{"compound": "6-atom Fe cluster on the Pt(111) surface", "system": "lowest-energy flat-lying configuration", "method": "r2SCAN+rVV10", "remark": "includes a change of the slab's own moment", "shortest intracluster Fe–Fe distance [Å]": 2.46, "shortest bond length to surface Pt [Å]": 2.41, "cluster charge by Bader (QTAIM) partitioning [e]": 3.06, "total Hirshfeld spin moment of the cluster [Bohr magnetons]": 20.8, "adhesion energy relative to the free cluster frozen in its supported geometry (positive = bound) [eV]": 18.08}
{"compound": "clean MgO(100) surface with an adsorbed Fe_5 cluster", "system": "energetically preferred 3D or upright adsorption geometry", "method": "r2SCAN+rVV10", "shortest intracluster Fe–Fe distance [Å]": 2.28, "shortest bond length to surface O [Å]": 2.08, "cluster charge by Bader (QTAIM) partitioning [e]": -0.19, "total Hirshfeld spin moment of the cluster [Bohr magnetons]": 15.6, "adhesion energy relative to the free cluster frozen in its supported geometry (positive = bound) [eV]": 3.50}